DFT results

Crystal & Space group & Method & Enthalpy of formation [eV atom⁻¹] \\
\hline
V7S13 & P-3 & r2SCAN meta-GGA & -1.1 \\